Within DFT-PBEsol, NdSn4Sb4 (P3m1) (remark: 4f moments left out) is found to have a net magnetization of 0.0 μB per atom.